Compound, Space group, Method, Result
C16H10FNOS, P-1, r2SCAN+rVV10, 11 component of the elastic stiffness tensor in Voigt notation 16.9 GPa; 12 component of the elastic stiffness tensor in Voigt notation 8.3 GPa; 13 component of the elastic stiffness tensor in Voigt notation 10.7 GPa; 22 component of the elastic stiffness tensor in Voigt notation 16.2 GPa; 23 component of the elastic stiffness tensor in Voigt notation 10.6 GPa; 33 component of the elastic stiffness tensor in Voigt notation 23.8 GPa
CaAu2ZnAl, I-4m2, DFT-r2SCAN, color coordinate L* 90; CIE 1976 a* coordinate -2; yellowness (b*) 6; chroma (C*ab) 6
CsK4GaO4, Pbca, DFT-r2SCAN, mean atomic volume 19.9 Å³/atom
ScRuCu4, F-43m, DFT-r2SCAN, bare intraband plasma frequency ħω_p 2.45 eV; lowest bulk plasmon energy 7.79 eV; solar absorptance αs (opaque) 34 %; visible light transmittance of a 10 nm film 13 %; ⟨ε2^inter⟩ (800–2500 nm) 58
Co2Rh4Ir5, C2/m, DFT-r2SCAN, average Bader charge of Co 0.48 e; average Bader charge of Rh -0.05 e; average Bader charge of Ir -0.15 e
MgNbPtCu, F-43m, DFT-r2SCAN, average Bader volume of Mg 5.2 Å³; average Bader volume of Nb 14.6 Å³; average Bader volume of Pt 26.4 Å³; average Bader volume of Cu 16.1 Å³
Ti2O (dititanium monoxide), Pnnm, DFT-r2SCAN, color coordinate L* 77; CIE 1976 a* coordinate 0.00; yellowness (b*) 3; chroma (C*ab) 3
Cs3TlCo2Br8, P-3m1, r2SCAN+U+rVV10, magnetic moment per atom 0.00 μ_B/atom